Simulation summary

Q: What does PBEsol give for Mg3TiNi4 in P4/mmm?
A: The atomic volume is 14 Å³/atom.

Task: estimate the SevenNet-0 (machine-learned potential) result for Ti3Hf2Sc3N8 in C2/m, No. 12.
Answer: atomic volume 11 Å³/atom

Task: estimate the PBEsol result for Zn2Cu4Ge2S4Te3Se in P1, No. 1.
Answer: atomic volume 21 Å³/atom

Q: What does r²SCAN+SOC give for Ag13In2 in P-1?
A: The atomic volume is 18 Å³/atom.

Task: estimate the r²SCAN result for HgMgO2 in R-3m, No. 166.
Answer: atomic volume 13 Å³/atom

Task: estimate the HSE06 result for IrSiTe in P2_1/c, No. 14.
Answer: atomic volume 19 Å³/atom

Q: What does r²SCAN give for OsRu3Te4Se4 in C2/m, No. 12?
A: The atomic volume is 21 Å³/atom.

Task: estimate the PET-OMat-S (machine-learned potential) result for BiIrSb in P2_1/c, No. 14.
Answer: atomic volume 24 Å³/atom

Task: estimate the rev-vdW-DF2 result for Ga2AlTe3 in C2/m.
Answer: atomic volume 31 Å³/atom

Q: What does r²SCAN give for AgCdCa2 in P4/mmm, No. 123?
A: The atomic volume is 26 Å³/atom.

Task: estimate the EAM (force field) result for Mo8Ta in I4/mmm, No. 139.
Answer: atomic volume 16 Å³/atom

Task: estimate the rVV10 result for PbGe2Br6 in C2/m, No. 12.
Answer: atomic volume 32 Å³/atom